crystal, space group, system, method, electronic DOS in a window of about ±0.2 eV centered on the Fermi energy [states/eV per atom]
Sr2Cu2CdO2Se2, I4/mmm, on the lattice of Sr2Cu2ZnO2Se2, r2SCAN meta-GGA, 0.016